Simulation summary

- tetragonal BaSrCl4 (P4/mmm, tetragonal), +0.8% biaxial strain in the (110) plane: DFT-LDA V/N 28 Å3/atom
- trigonal Hf2Nb3MoC4 (P3m1, trigonal): DFT (PBEsol) V/N 13 Å3/atom
- Al2Ti2O7 (C2/m): MACE-MPA-0 (machine-learned potential) V/N 12 Å3/atom
- orthorhombic Zr4N3 (Cmmm, orthorhombic), +1.2% biaxial strain in the (001) plane: PET-OMAD-S (machine-learned potential) V/N 14 Å3/atom
- orthorhombic RhCu5 (Cmmm, orthorhombic): DFT (PBEsol) V/N 12 Å3/atom
- Cu2STe (R3m): SevenNet-l3i5 (machine-learned potential) V/N 21 Å3/atom
- tetragonal Mg3Cu4Ga (I4/mmm, tetragonal): hybrid DFT (HSE06) V/N 15 Å3/atom
- CuZnHgBSe4 (I-4): PET-OMAD-S (machine-learned potential) V/N 20 Å3/atom
- tetragonal MgFe2B2 (I4/mmm, tetragonal): DFT (r2SCAN) V/N 10 Å3/atom
- trigonal Ti3NO2 (P-3m1, trigonal): hybrid DFT (HSE06) V/N 10 Å3/atom
- Fe2Co3Pt (P-3m1), +2.4% uniaxial strain along [0001]: EAM (force field) V/N 12 Å3/atom
- trigonal Nb10Si7 (P-31m, trigonal): DFT (PBEsol) V/N 16 Å3/atom